Calculated properties

compound, case, functional, remark, mean ICOHP of the intact back bonds to Ti before the modification (surface O bonded to 1 H of the added atoms) [eV], mean ICOHP of the intact back bonds to Ti after the modification (surface O bonded to 1 H of the added atoms) [eV]
originally adsorbate-free (101) facet of anatase TiO2 after an uptake of 0.9 HCl per nm², simulation cell with a 1.16 nm² cross-section parallel to the surface, r2SCAN+rVV10, from a provisional projection, -5.92, -3.64